First-principles data

WTe2, sheet, -0.75% biaxial strain in its plane
functional: PBE+SOC
electron effective mass: 0.38 electron masses

MoNbCN [P3m1, #156], under biaxial strain of +1.2% in the (0001) plane
functional: PET-MAD-S 1.6 (machine-learned potential)
energy relative to the unstrained cell: 4.869 meV/atom
mean in-plane stress, positive in tension: 6.016 GPa

TiO₂ (titanium dioxide) [Fm-3m, #225], same cell size and shape as ZrO₂
functional: DFT (PBEsol)
electron effective mass: 0.89 electron masses
experimental value: unstrained TiO2 (anatase, I41/amd): electron mass = 1 m_e (approximate)

Ge2Sc2S2Te3 [Cm], at 6 GPa
functional: HSE06 hybrid DFT
calculated smallest direct gap: 0.777 eV